Compound & Method & Interface energy [J/m²] \\
\hline
V$_3$Sn in contact with Ge (001) & r2SCAN & 0.46 \\
ScPd in contact with InAlAs$_2$ (110) & r2SCAN & -0.03 \\
NbNi$_3$ in contact with 6H-SiC (000$\bar{1}$) & r2SCAN & 1.60 \\
YNi in contact with GaN (0001) & r2SCAN & 0.02 \\
ZrGe in contact with GaAs (110) & r2SCAN & 0.20 \\
Sc$_3$Si$_5$ in contact with Si (110), with Ti segregation & r2SCAN & 0.29 \\
Pt$_3$Si in contact with AlN (000$\bar{1}$) & r2SCAN & 1.36 \\
Ru$_2$B$_3$ in contact with ZnTe (110) & r2SCAN & 1.16 \\
YIr$_2$ in contact with GaAs (001) & r2SCAN & 0.44 \\
Na in contact with CdZnTe$_2$ (110) & r2SCAN & -2.91 \\
VSi$_2$ in contact with Si (111), with Mo segregation & r2SCAN & 1.46 \\
MgIn in contact with 3C-SiC (001) & r2SCAN & 1.75 \\
Pd$_2$Si in contact with AlGaSb$_2$ (110) & r2SCAN & 0.50 \\
Sc on 4H-SiC(000-1) & r2SCAN & -0.98 \\
Rh$_2$Sn in contact with Ge (001) & r2SCAN & 0.19 \\
Ir in contact with 6H-SiC (000$\bar{1}$) & r2SCAN & 0.47 \\
HfMo2 on Si(111) & r2SCAN & 0.14 \\
Mg5Ga2 on β-Ga2O3(010) & r2SCAN & -0.91 \\
Tm in contact with AlGaSb$_2$ (110) & r2SCAN & -1.98 \\
LaCu$_2$ in contact with InP (001) & r2SCAN & -1.35 \\
α-FeSi$_2$ in contact with Si (001), with Ga segregation & r2SCAN & 1.23 \\
HfGa$_3$ in contact with 4H-SiC (0001) & r2SCAN & 1.59 \\
SrSi on Si(110), with segregated Ga & r2SCAN & 0.48 \\
CaSi in contact with Si (001), with P segregation & r2SCAN & 0.41 \\